[ωB97M-V//r2SCAN+rVV10] Si(100)-(2×1):H with one H per dimer atom, reaction Si-H* + SiH3(NSi2H6) → Si-NSi2H6* + SiH4, supercell area of 1.18 nm² (remark: r2SCAN+rVV10 missed its lab check on barriers; the saddle covers only part of the step): activation barrier (from the adsorbed state) = 1.74 eV, transition-state energy (relative to the separated reactants) = 1.16 eV
[ωB97M-V//r2SCAN+rVV10] bare amorphous HfO₂ surface, etch step *Hf + *OH + HF(g) → *Hf-F + H2O(g) (HF turning OH into H2O; once the site has reacted with 1 HF), cell area 1.19 nm² (remark: not checked against measurements; one patch of a glass that a learned potential made): activation barrier (from the adsorbed state) = 0.27 eV, transition-state energy (relative to the separated reactants) = -0.21 eV, reverse barrier (from the adsorbed products) = 0.24 eV, overall barrier (largest rise from any state to a later one, desorption included) = 0.40 eV
[HSE06-D3(BJ)//r2SCAN+rVV10] β-Si₃N₄(0001) with 6.0 OH/nm² and 6.0 NH/nm², reaction O-H* + HfCp(NMe2)3 → O-Hf(NMe2)3* + CpH (HfCp(NMe2)3 = (cyclopentadienyl)tris(dimethylamido)hafnium), supercell area of 1.50 nm² (remark: r2SCAN+rVV10 missed its lab check on barriers; an approximate top, which may be no true saddle; the slab has a lower form): activation barrier (from the adsorbed state) = 1.21 eV, transition-state energy (relative to the separated reactants) = 0.41 eV
[r2SCAN+rVV10] clean Si(001)-2×1, reaction SiH3CH3(g) → SiH2CH3* + H* (dissociative adsorption; SiH2CH3 goes to the Sn atom and H to the Si atom) at the two atoms of one dimer (bare Si and bare Sn), 2.36 nm² cell (remark: this method missed its lab check on barriers; the saddle covers only part of the step): activation barrier (from the adsorbed state) = 0.27 eV, transition-state energy (relative to the separated reactants) = -0.37 eV
[ωB97M-V//r2SCAN+rVV10] amorphous SiO2 with 4.1 OH per nm², carrying the product of O-H* + Ru(EtCp)(dmpd) → O-Ru(EtCp)* + Hdmpd, reaction Ru(EtCp)* + H2 → RuH* + EtCpH, supercell area of 1.45 nm² (remark: not checked against measurements; one patch of a glass that a learned potential made; the precursor's own reaction is doubtful; the reference surface isn't in its lowest form; the reference surface relaxed to a lower form; the saddle may be that of another motion; the slab has a lower form): activation barrier (from the adsorbed state) = 1.79 eV, transition-state energy (relative to the separated reactants) = 1.37 eV
[r2SCAN+rVV10] Ge(110) with a monolayer of H (one on each outermost Ge atom), etch step (*Ge)(*GeH)2GeH + H2O(g) + H2O(g) → (*Ge)(*GeH)GeH(OH) + *GeH2 + H2O(g) (H2O breaking the Ge-Ge chain bond, with a second H2O as the proton's relay), in-plane cell area of 1.36 nm² (remark: this method missed its lab check on barriers): activation barrier (from the adsorbed state) = 1.97 eV, transition-state energy (relative to the separated reactants) = 1.44 eV, reverse barrier (from the adsorbed products) = 0.83 eV
[ωB97M-V//r2SCAN+rVV10] five-coordinate site of GaF₃(011̄2), ligand transfer F* + AlCl(CH3)2 → Cl* + AlF(CH3)2, which hands Cl to a top Ga atom (originally bonded to 5 F), cell area 2.01 nm² (remark: r2SCAN+rVV10 missed its lab check on barriers; no saddle was found; the ligand ends on another atom): activation barrier (from the adsorbed state) = 1.79 eV
[RPBE//r2SCAN+rVV10] amorphous Si2N2O with 1.7 NH2, 3.4 OH and 3.4 NH per nm², reaction NH2* + aniline → NHPh* + NH3 (surface group's replacement), simulation cell of area 1.18 nm² (remark: not checked against measurements; a higher saddle may lie on the way; its edge-sharing tetrahedra may be unusually reactive; one patch of a glass that a learned potential made): activation barrier (from the adsorbed state) = 1.91 eV, transition-state energy (relative to the separated reactants) = 2.06 eV, reverse barrier (from the adsorbed products) = 1.81 eV, overall barrier (largest rise from any state to a later one, desorption included) = 2.06 eV
[HSE06-D3(BJ)//r2SCAN+rVV10] hydrogen-terminated Si(001)-2×1 surface with one antimony atom on the nearest equivalent top-layer site that is not bonded to the reacting site, reaction H* + H* → H2(g) (recombinative desorption) at neighbouring atoms of two dimers in one row (Si-H and Si-H), Sb not H-terminated, 2.36 nm² slab cell (remark: r2SCAN+rVV10 missed its lab check on barriers): activation barrier = 2.31 eV, reverse barrier (from the adsorbed products) = 0.06 eV, overall barrier (largest rise from any state to a later one, desorption included) = 2.33 eV
[rev-vdW-DF2//r2SCAN+rVV10] hydroxylated monoclinic ZrO2(-111), with 4.5 bridging OH per nm², reaction C5H7O2* + H* → Hacac at a full inhibitor layer of acetylacetone (enol) (bound by Hacac + OH* → C5H7O2* + H2O; 3.0 per nm²), 1.33 nm² cell (remark: r2SCAN+rVV10 missed its lab check on layers' densities and losses; a higher saddle may lie on the way; from a constrained structure, not a true saddle): activation barrier = 2.48 eV
[optB88-vdW//r2SCAN+rVV10] bare W(110), reaction HfCp(NMe2)3 → C11H22HfN3* + H* (by C-H scission; HfCp(NMe2)3 = (cyclopentadienyl)tris(dimethylamido)hafnium), 1.13 nm² cell (remark: r2SCAN+rVV10 missed its lab check on barriers; crowded by its periodic images; the adsorbed molecule has a nearly broken bond): activation barrier (from the adsorbed state) = 0.66 eV
[r2SCAN+rVV10] otherwise H-saturated 4H-SiC(112̄0), reaction C2H5* → H* + C2H4(g) (β-hydride elimination; the group's β H atom goes to the Si atom that bore the alkyl) at two bonded surface atoms (Si-C2H5 and C-H), surface supercell of 1.07 nm² (remark: not checked against measurements): activation barrier = 4.61 eV, reverse barrier (from the adsorbed products) = 3.28 eV